Compound	System	Functional	Remark	P_ion (formal charges) [μC/cm²]
Ruddlesden-Popper-type Sr4Ti3O10 with 1 La and 1 Sc substituting for Sr and Ti, respectively, per 2 formula units	lowest-energy ordering found, relaxed to zero stress, SG P1, in-plane axes of the ideal Ruddlesden-Popper cell labeled a ≤ b	r2SCAN+rVV10	not checked against measurements; the Ruddlesden-Popper cell can't hold tilts that may lower it; the cell is polar, so this may be a frozen ferroelectric's response; includes local shifts around the defects	4.6